Simulation summary

r2SCAN+rVV10 predicts that Cs₂Ag₂CdAs₂ in C2/m has a density of 4.60 g/cm³, an energy above competing phases of 85 meV/atom and a cohesive energy of 2.53 eV/atom.
r²SCAN predicts that Mg₃WN₄ in Pmn2₁ has a density of 5.05 g/cm³, an energy above competing phases of -153 meV/atom and a cohesive energy of 5.11 eV/atom.
r²SCAN gives Si₂BAs in P4̄2c a density of 3.62 g/cm³, an energy above competing phases of 41 meV/atom and a states at Fermi level of 0.04 per eV per atom.
r²SCAN gives Ti₂TaC in Cmmm a density of 8.35 g/cm³, an energy above competing phases of 97 meV/atom, a cohesive energy of 6.71 eV/atom and a states at Fermi level of 0.74 per eV per atom.